First-principles data

MgInO$_2$ (R$\bar{3}$m)
functional: DFT (r2SCAN)
enthalpy of formation: -2.04 eV atom⁻¹

FeBSe$_3$ (C2/m)
functional: r²SCAN+rVV10
enthalpy of formation: -0.24 eV atom⁻¹

CuCoInO$_4$ (P$\bar{1}$)
functional: r²SCAN+U
enthalpy of formation: -1.26 eV atom⁻¹

perovskite YbFeO$_3$
functional: DFT (r2SCAN)
enthalpy of formation: -2.58 eV atom⁻¹

clinopyroxene ZnSiO$_3$ (C2/c)
functional: DFT (r2SCAN)
enthalpy of formation: -2.46 eV atom⁻¹
experiment: formation enthalpy -1262 kJ/mol (monoclinic, 298 K)

GaSi (P$\bar{1}$)
functional: DFT (r2SCAN)
enthalpy of formation: 0.06 eV atom⁻¹

MgMo$_2$N$_4$ (P6$_3$/mmc)
functional: DFT (r2SCAN)
enthalpy of formation: -0.78 eV atom⁻¹

Fe$_6$WO$_{12}$ (R$\bar{3}$)
functional: DFT (r2SCAN)
enthalpy of formation: -1.74 eV atom⁻¹

LiRhS$_2$ (P$\bar{3}$m1)
functional: r²SCANh
enthalpy of formation: -1.04 eV atom⁻¹

γ-Mg$_2$GeO$_4$
functional: DFT (r2SCAN)
enthalpy of formation: -2.57 eV atom⁻¹

CaLa$_2$ZrSe$_6$ (Pnnm)
functional: DFT (r2SCAN)
enthalpy of formation: -2.10 eV atom⁻¹

In2F3 (C2/m)
functional: r²SCAN+rVV10
enthalpy of formation: -2.26 eV atom⁻¹

Cs2CaTe2 (Ibam)
functional: r²SCAN+rVV10
enthalpy of formation: -1.49 eV atom⁻¹

Cr$_3$Ta$_7$O$_{19}$ (Pm)
functional: DFT (r2SCAN)
enthalpy of formation: -2.71 eV atom⁻¹

MnInF$_3$ (P2$_1$3)
functional: r²SCANh
enthalpy of formation: -2.48 eV atom⁻¹

FeNi2Cu (P4/mmm)
functional: DFT (r2SCAN)
enthalpy of formation: -0.02 eV atom⁻¹

K$_8$Os$_3$Nb$_5$O$_{24}$ (Pm$\bar{3}$m)
functional: DFT (r2SCAN)
enthalpy of formation: -2.29 eV atom⁻¹

Ni$_2$C (P$\bar{3}$m1)
functional: DFT (r2SCAN)
enthalpy of formation: 0.03 eV atom⁻¹

Ni$_4$Pd (R$\bar{3}$m)
functional: r²SCAN+rVV10
enthalpy of formation: 0.07 eV atom⁻¹

La$_2$SiO$_4$ (P$\bar{1}$)
functional: DFT (r2SCAN)
enthalpy of formation: -3.34 eV atom⁻¹

InAl$_2$As$_3$ (Cc)
functional: r²SCAN+rVV10
enthalpy of formation: -0.52 eV atom⁻¹

Ti$_2$NiB$_3$ (P$\bar{3}$m1)
functional: DFT (r2SCAN)
enthalpy of formation: -0.78 eV atom⁻¹

La3AgO5 (P63/mcm)
functional: DFT (r2SCAN)
enthalpy of formation: -2.83 eV atom⁻¹

MgPtMoO$_6$ (P$\bar{1}$)
functional: DFT (r2SCAN)
enthalpy of formation: -1.81 eV atom⁻¹